{"formula": "dissociative attachment of a free electron to an isolated PS molecule to form P⁻ and S", "xc": "CCSD(T)//ωB97X-D3(BJ)", "remark": "not checked against measurements", "thermochemical reaction threshold ΔE(0 K) [eV]": 3.65}
{"formula": "process MoOClBr(g) + e⁻ → MoClBr(g) + O⁺(g) + 2e⁻", "xc": "CCSD(T)//ωB97X-D3(BJ)", "remark": "not checked against measurements; some of this molecule's thresholds have a large triples correction", "thermochemical reaction threshold ΔE(0 K) [eV]": 20.29}
{"formula": "process WFCl2(g) + e⁻ → WFCl(g) + Cl⁺(g) + 2e⁻", "xc": "PBE0-D3(BJ)//ωB97X-D3(BJ)", "remark": "not checked against measurements; includes a large, rough spin-orbit shift; a ground state's spin is unsure", "thermochemical reaction threshold ΔE(0 K) [eV]": 17.45}
{"formula": "gas-phase ion-pair formation e⁻ + ZnCl(OEt) → ZnCl⁻ + OEt⁺ (rearranged) + e⁻", "xc": "PBE0-D3(BJ)//ωB97X-D3(BJ)", "remark": "not checked against measurements", "thermochemical reaction threshold ΔE(0 K) [eV]": 7.63}
{"formula": "gas-phase ion-pair formation e⁻ + ZnMe(NEtMe) → ZnMe⁻ + NEtMe⁺ (rearranged) + e⁻", "xc": "PBE0-D3(BJ)//ωB97X-D3(BJ)", "remark": "not checked against measurements", "thermochemical reaction threshold ΔE(0 K) [eV]": 7.37}
{"formula": "gas-phase dissociative ionization e⁻ + SiH2(NEt2) → SiH2 + NEt2⁺ (rearranged) + 2 e⁻", "xc": "r2SCAN-D4//ωB97X-D3(BJ)", "remark": "not checked against measurements", "thermochemical reaction threshold ΔE(0 K) [eV]": 8.30}
{"formula": "gas-phase dissociative ionization e⁻ + SiPhCl2 → SiPhCl⁺ + Cl + 2 e⁻", "xc": "B2GP-PLYP-D3(BJ)//ωB97X-D3(BJ)", "remark": "not checked against measurements", "thermochemical reaction threshold ΔE(0 K) [eV]": 11.33}
{"formula": "gas-phase ion-pair formation e⁻ + MeCHO → CH2CHO⁺ (rearranged) + H⁻ + e⁻", "case": "parent molecule: acetaldehyde", "xc": "PBE0-D3(BJ)//ωB97X-D3(BJ)", "remark": "not checked against measurements", "thermochemical reaction threshold ΔE(0 K) [eV]": 12.49}
{"formula": "the gas-phase dissociative ionization e⁻ + Pd(allyl)H → PdH⁺ + allyl + 2 e⁻", "xc": "B2GP-PLYP-D3(BJ)//ωB97X-D3(BJ)", "remark": "not checked against measurements", "thermochemical reaction threshold ΔE(0 K) [eV]": 10.98}
{"formula": "gas-phase dissociative ionization e⁻ + InMe(NHtBu) → InMe⁺ + NHtBu + 2 e⁻", "xc": "PBE0-D3(BJ)//ωB97X-D3(BJ)", "remark": "not checked against measurements", "thermochemical reaction threshold ΔE(0 K) [eV]": 8.64}
{"formula": "gas-phase dissociative ionization e⁻ + Ir(Me-amd)2 → Ir(Me-amd) + Me-amd⁺ (rearranged) + 2 e⁻", "case": "Me-amd: N,N'-dimethylacetamidinato", "xc": "ωB97M-V//ωB97X-D3(BJ)", "remark": "not checked against measurements", "thermochemical reaction threshold ΔE(0 K) [eV]": 13.19}
{"formula": "gas-phase SiH3⁺ production via e⁻ + SiH3(NC4H8) → SiH3⁺ + NC4H8 + 2e⁻", "case": "ligand: pyrrolidino", "xc": "r2SCAN-D4//ωB97X-D3(BJ)", "remark": "not checked against measurements", "thermochemical reaction threshold ΔE(0 K) [eV]": 11.73}